First-principles data

formula  symmetry  system  theory  remark  result
cesium potassium chromium fluoride Cs2KCrF6  Fm-3m, no. 225  -  LDA+U  -  VRH Poisson's ratio 0.299; longitudinal wave speed cL in a polycrystal 4.211 km/s; polycrystalline shear wave velocity 2.255 km/s; Debye temperature from elastic wave velocities 293.1 K
GdKSe2  R-3m  -  MACE-MPA-0 (machine-learned potential)  -  enthalpy of formation -1.8 eV per atom
Rb2GeClBr5  I4mm, no. 107  (001)-plane biaxial strain: +2.4%, cell clamped out of plane  HSE  -  calculated min. direct gap 2.288 eV
RuCuZn2 intermetallic  P4/mmm, no. 123  -  PET-OMAD-S (machine-learned potential)  -  bulk modulus B 168 GPa
zirconium carbide Zr4C  Pm-3m, no. 221  -  r²SCAN  -  VRH Poisson's ratio 0.305; longitudinal wave speed cL in a polycrystal 5.725 km/s; polycrystalline shear wave velocity 3.034 km/s; Debye temperature from elastic wave velocities 373.0 K
Cd4MnPd5 intermetallic  P4/mmm, no. 123  ferromagnetic (100) planes stacked antiferromagnetically  GGA-PBEsol  -  calculated band-gap energy 0.0 eV
strontium manganese oxide Sr5Mn5O13  P4/m, no. 83  -  r²SCAN  not the ground state  DOS within ~0.4 eV of EF 0.074 states/eV per atom; spin polarisation near the Fermi level 99.97 %; maximum site-projected spin moment 3.321 Bohr magnetons
InPbBi intermetallic  Cm, no. 8  -  PET-OMAD-S (machine-learned potential)  -  bulk modulus B 43 GPa
Pt3In2  P63/mmc  -2% uniaxial strain along [1-100]  r²SCAN  -  E_strained − E_unstrained 5.061 meV/atom; applied uniaxial stress (σ > 0 for tension) -4.415 GPa
Ba2CuInO3S  P4/nmm, no. 129  +4.5% shear, axes [110] and [001]  MN15  -  median optical excitation energy 9.685 eV
cobalt vanadium silicide Co2VSi2  I4/mmm, no. 139  constrained to the Co2ZrSi2 lattice  HSE  -  polycrystalline shear wave velocity 3.304 km/s; Debye temperature from elastic wave velocities 465.8 K
zirconium niobium aluminum nitride Zr3NbAl2N2  P3m1, no. 156  -  rSCAN  -  DOS within ~0.2 eV of EF 0.454 states/eV per atom